Computed values

orthorhombic SrPbGeO<sub>4</sub> (#19) by r2SCAN → G 38.1 GPa, Young's modulus of elasticity 95.4 GPa, Poisson's ratio (μ) 0.25, ρ 6.54 g/cm3, modulus of hydrostatic compression 63.6 GPa, Ranganathan–Ostoja-Starzewski anisotropy index 0.14
SrZrAs2 (P63/mmc) by r²SCAN+rVV10 → average volume per atom 24.6 Å^3/atom
trigonal magnesium tantalum niobium oxide MgTaNbO<sub>6</sub> (#163) by r2SCAN → elastic modulus c<sub>11</sub> 320 GPa, elastic modulus c<sub>12</sub> 150 GPa, elastic modulus c<sub>13</sub> 61.8 GPa, elastic modulus c<sub>33</sub> 160 GPa, elastic modulus c<sub>44</sub> 53.2 GPa, elastic modulus c<sub>15</sub> -10.0 GPa
triclinic actinium bismuth iridium oxide Ac<sub>2</sub>BiIrO<sub>8</sub> (#2) by r2SCAN → site-averaged Ir spin moment (incl. induced contributions) 2 μ_B
monoclinic C<sub>4</sub>H<sub>16</sub>Cl<sub>4</sub>N<sub>2</sub>O<sub>2</sub>Pd (#14) by r²SCAN+rVV10 shifted to the HSE06 gap → n<sub>∞</sub> 1.72, ε<sub>∞</sub> 2.94, 589 nm refractive index 1.75, long-wavelength Δn 0.079, optical anisotropy Δn (589 nm) 0.092, Abbe number (ν<sub>d</sub>) 28
monoclinic HfGeSe<sub>6</sub> (#12) by r²SCAN + spin-orbit coupling → SOC-induced valence-band spin splitting 0.00 meV, spin-splitting parameter α of the valence band 0.00 eV Å, SOC-induced conduction-band spin splitting 0.00 meV, CB spin-splitting coefficient α 0.00 eV Å
orthorhombic SnTe (tin telluride) (#63) by r²SCAN+rVV10 → average Bader volume per Sn atom 26.3 Å³, average Bader volume per Te atom 37.0 Å³
monoclinic Y<sub>3</sub>Ni<sub>2</sub>Sn<sub>4</sub> intermetallic (#12) by r2SCAN → free-carrier plasma energy without interband screening 3.00 eV, lowest bare plasma energy over all polarisations 1.98 eV, energy of the lowest-lying plasmon 14.11 eV, opaque-surface solar absorptance α<sub>sol</sub> 50 %, luminous transmittance T<sub>lum</sub> for a 10 nm thin film 27 %, width of the photon-energy range with hyperbolic dispersion 0.00 eV
Eu2Ir2GeC (Immm) by r2SCAN → average Bader volume per Eu atom 20.3 Å³, average Bader volume per Ir atom 25.7 Å³, average Bader volume per Ge atom 20.5 Å³, average Bader volume per C atom 11.8 Å³
monoclinic calcium aluminum silicide Ca<sub>3</sub>Al<sub>2</sub>Si<sub>4</sub> (#12) by r2SCAN → Drude plasma frequency 1.06 eV, Fermi velocity v<sub>F</sub> (rms) 4.11 ×10⁵ m/s, electrical resistivity times electron MFP 193 ×10⁻¹⁶ Ω m², minimum plasma frequency 0.56 eV, ω<sub>p</sub>,max 1.44 eV, product of bulk resistivity and mean free path (ρ<sub>0λ</sub>) along the optimal axis 118 ×10⁻¹⁶ Ω m²
trigonal La<sub>2</sub>Ni<sub>4</sub>InAl intermetallic (#164) by r2SCAN → ε′(633 nm) -4.1, imaginary part of the dielectric function at 633 nm 19
Ta5Mo4 (I4/mmm) by r2SCAN → G 83.0 GPa, Young's modulus of elasticity 223 GPa, Poisson's ratio (μ) 0.34, ρ 14.1 g/cm3, modulus of hydrostatic compression 233 GPa, Ranganathan–Ostoja-Starzewski anisotropy index 0.33